First-principles data

Q: What does r²SCAN shifted to the HSE06 gap give for BiGaO3 in Pmc21?
A: The photon energy at which the direct absorption coefficient reaches 1 μm⁻¹ is 3.96 eV, the calculated absorption onset energy minus bandgap is 0.30 eV, the photon energy at which the direct absorption coefficient reaches 10 μm⁻¹ is 4.72 eV, the direct optical absorption coefficient α at λ = 589 nm is 0.00 per μm and the photovoltaic efficiency limit of a 0.5 μm film from direct optical transitions is 0.0 %.

Q: What does r²SCAN+rVV10 shifted to the HSE06 gap give for Na4P2Se6 in C2/m?
A: The photon energy at which the direct absorption coefficient reaches 1 μm⁻¹ is 3.28 eV, the calculated absorption onset energy minus bandgap is 0.53 eV, the photon energy at which the direct absorption coefficient reaches 10 μm⁻¹ is 3.82 eV, the direct optical absorption coefficient α at λ = 589 nm is 0.00 per μm and the photovoltaic efficiency limit of a 0.5 μm film from direct optical transitions is 2.0 %.

Task: estimate the r²SCAN+U+rVV10 shifted to the HSE06 gap result for Li2CaMnI6 in R3.
Answer: photon energy at which the direct absorption coefficient reaches 1 μm⁻¹ 4.37 eV, calculated absorption onset energy minus bandgap 0.13 eV, photon energy at which the direct absorption coefficient reaches 10 μm⁻¹ 4.60 eV, direct optical absorption coefficient α at λ = 589 nm 0.00 per μm and photovoltaic efficiency limit of a 0.5 μm film from direct optical transitions 0.0 %

Task: estimate the r²SCAN+U shifted to the HSE06 gap result for LiZnNiF6 in P42nm.
Answer: photon energy at which the direct absorption coefficient reaches 1 μm⁻¹ 2.78 eV, calculated absorption onset energy minus bandgap 0.16 eV, photon energy at which the direct absorption coefficient reaches 10 μm⁻¹ 2.98 eV, direct optical absorption coefficient α at λ = 589 nm 0.00 per μm and photovoltaic efficiency limit of a 0.5 μm film from direct optical transitions 6.9 %

Task: estimate the r²SCAN shifted to the HSE06 gap result for PtScF6 in P-1.
Answer: photon energy at which the direct absorption coefficient reaches 1 μm⁻¹ 3.30 eV, calculated absorption onset energy minus bandgap 0.11 eV, photon energy at which the direct absorption coefficient reaches 10 μm⁻¹ 3.37 eV, direct optical absorption coefficient α at λ = 589 nm 0.00 per μm and photovoltaic efficiency limit of a 0.5 μm film from direct optical transitions 1.7 %

Task: estimate the r²SCAN shifted to the HSE06 gap result for RbMnIO6 in P312.
Answer: photon energy at which the direct absorption coefficient reaches 1 μm⁻¹ 4.21 eV, calculated absorption onset energy minus bandgap 0.10 eV, photon energy at which the direct absorption coefficient reaches 10 μm⁻¹ 4.70 eV, direct optical absorption coefficient α at λ = 589 nm 0.00 per μm and photovoltaic efficiency limit of a 0.5 μm film from direct optical transitions 0.0 %

Q: What does r²SCAN+rVV10 shifted to the HSE06 gap give for C20H22N2NiO10S2 in P-1?
A: The photon energy at which the direct absorption coefficient reaches 1 μm⁻¹ is 3.86 eV, the calculated absorption onset energy minus bandgap is 0.40 eV, the photon energy at which the direct absorption coefficient reaches 10 μm⁻¹ is 3.91 eV, the direct optical absorption coefficient α at λ = 589 nm is 0.00 per μm and the photovoltaic efficiency limit of a 0.5 μm film from direct optical transitions is 0.2 %.

Task: estimate the r²SCAN+rVV10 shifted to the HSE06 gap result for C20H14F4O4 in P-1.
Answer: photon energy at which the direct absorption coefficient reaches 1 μm⁻¹ 3.09 eV, calculated absorption onset energy minus bandgap 0.08 eV, photon energy at which the direct absorption coefficient reaches 10 μm⁻¹ 3.47 eV, direct optical absorption coefficient α at λ = 589 nm 0.00 per μm and photovoltaic efficiency limit of a 0.5 μm film from direct optical transitions 3.1 %

Q: What does r²SCAN shifted to the HSE06 gap give for ordered NaMg0.5Cd0.5Cl3 in R3?
A: The photon energy at which the direct absorption coefficient reaches 1 μm⁻¹ is 5.27 eV, the calculated absorption onset energy minus bandgap is 0.10 eV, the photon energy at which the direct absorption coefficient reaches 10 μm⁻¹ is 5.81 eV, the direct optical absorption coefficient α at λ = 589 nm is 0.00 per μm and the photovoltaic efficiency limit of a 0.5 μm film from direct optical transitions is 0.0 %.

Task: estimate the r²SCAN shifted to the HSE06 gap result for NaAgCl2 in R-3m.
Answer: photon energy at which the direct absorption coefficient reaches 1 μm⁻¹ 4.80 eV, calculated absorption onset energy minus bandgap 0.70 eV, photon energy at which the direct absorption coefficient reaches 10 μm⁻¹ 5.86 eV, direct optical absorption coefficient α at λ = 589 nm 0.00 per μm and photovoltaic efficiency limit of a 0.5 μm film from direct optical transitions 0.0 %

Task: estimate the r²SCAN shifted to the HSE06 gap result for Ge2ClF4 in P1.
Answer: photon energy at which the direct absorption coefficient reaches 1 μm⁻¹ 5.16 eV, calculated absorption onset energy minus bandgap 0.11 eV, photon energy at which the direct absorption coefficient reaches 10 μm⁻¹ 5.50 eV, direct optical absorption coefficient α at λ = 589 nm 0.00 per μm and photovoltaic efficiency limit of a 0.5 μm film from direct optical transitions 0.0 %

Q: What does r²SCAN shifted to the HSE06 gap give for CdC2O4 in P21/c?
A: The photon energy at which the direct absorption coefficient reaches 1 μm⁻¹ is 5.22 eV, the calculated absorption onset energy minus bandgap is 0.09 eV, the photon energy at which the direct absorption coefficient reaches 10 μm⁻¹ is 5.48 eV, the direct optical absorption coefficient α at λ = 589 nm is 0.00 per μm and the photovoltaic efficiency limit of a 0.5 μm film from direct optical transitions is 0.0 %.